Q: What does r2SCAN+rVV10 give for Br6 Er3 Tb1 (P2/m)?
A: The volume is 33.8 Å^3/atom.

Q: What does r2SCAN meta-GGA give for Hf7AsO16 (P1)?
A: The volumetric mass density is 9.47 g/cm3, the ΔE vs. competing phases is 52 meV per atom and the energy of cohesion is 7.31 eV/atom.

Task: estimate the r2SCAN meta-GGA result for the (11-20) surface of Nb2WC3 (P-62m).
Answer: γ_surf 2.73 J/m²

Task: estimate the r2SCANh result for Al1 Mn2 O8 Sc3 (P4₃32).
Answer: largest atomic magnetic moment 4.09 Bohr magnetons, μ0M 0.00 T and E(lowest non-FM order) − E(FM) -11 meV per magnetic atom

Task: estimate the HSE06, as a correction to r2SCAN+rVV10 result for the (100) surface of CsGaAl2As2Te2 (I-4m2).
Answer: HSE06 ionization potential 4.60 eV and depth of the HSE06 conduction band minimum below the vacuum level 2.87 eV

Q: What does HSE06 hybrid DFT give for Ba2AlPS2 (Pnma)?
A: The total magnetic moment per atom is 0.00 Bohr magnetons per atom.

Q: What does HSE06 hybrid DFT give for ordered Ga₁.₅Al₀.₅O₃ (P2₁/m) (carriers: electrons)?
A: The me* (HSE06, lightest direction) is 0.30 m0, the HSE06 electron effective mass along the heaviest direction is 0.35 m0, the n-type DOS effective mass md* at the HSE06 level is 0.32 m0, the assured conduction-band density of states effective mass at the HSE06 level is 0.32 m0, the n-type Fermi surface complexity factor Nv*K* from HSE06 is 1 and the assured electron complexity factor (HSE06) is 1.

Task: estimate the r2SCAN meta-GGA result for Co7 Ga1 Zr4 (Amm2) (remark: the magnetic order is undecided).
Answer: total magnetic moment per atom 0.00 Bohr magnetons per atom